First-principles data

When a (010)-oriented surface of titanium tantalum silicide (TiTaSi4) in P2/c, No. 13 (8.6 Å film) is calculated with PBE, the computed band gap is 0.00 eV.
When tantalum vanadium oxide (TaVO5) in Pnma, No. 62 is calculated with HSE06, the computed widest gap near the Fermi level is 3.487 eV and the computed gap between filled and empty levels is 3.487 eV.
When a free-standing 2D crystal of Sn2SiGeSe6S2 is calculated with LDA (remark: doubtful: it includes the strain energy of another functional's geometry), the formation energy is -0.26 eV per atom.
We ran PET-OMat-S (machine-learned potential) on Cd2AsI in R3m, No. 160 and found that its formation energy is -0.31 eV per atom.
When a free-standing 2D crystal of Hf3S5Se in R3, No. 146 (1 layer) is calculated with PBE+D3(BJ), the hole mass (harmonic mean over directions) is 0.245 m_e.
We ran LDA on gold gallium telluride (AuGaTe2) in P3m1, No. 156 (remark: doubtful: it includes the strain energy of another functional's geometry) and found that its formation energy is 0.05 eV per atom.
We ran PBEsol on a (11-20)-oriented surface of lead zinc sulfide (PbZnS2) in R3m, No. 160 (7.8 Å film) and found that its surface energy is 0.31 J/m².
We ran optB88-vdW on a (110)-oriented surface of indium antimonide-I (11.5 Å film) (remark: doubtful: it includes the strain energy of another functional's geometry) and found that its surface energy is 0.49 J/m².
When the neutral v_Zn defect in magnesium zinc oxide (Mg5Zn2O7) in P-1, No. 2 (28-atom cell, from the pure elements) is calculated with PBE, the formation energy is 4.62 eV.
When the Hg_Ga defect in chalcopyrite silver gallium telluride (25% Hg) is calculated with r2SCAN, the lattice constant a is 6.353 Å, the lattice constant c is 12.39 Å, the mean distance from the doped site to its 4 nearest neighbours is 2.809 Å and the change in volume per atom is 1.962 %.
We ran r2SCAN on TiRuO4 in Cmmm and found that its lattice constant a is 6.495 Å, its lattice constant b is 6.600 Å, its lattice constant c is 2.962 Å, its density is 5.570 g/cm³, its mean distance to the nearest neighbour is 1.962 Å and its shortest distance between two atoms is 1.945 Å.
We ran r2SCAN0 on a (11-20)-oriented surface of wurtzite indium nitride in P63mc, No. 186 (5.4 Å film) and found that its computed band gap is 2.05 eV. In experiments on bulk InN (wurtzite, P63mc), the band gap is 0.69 eV (0 K).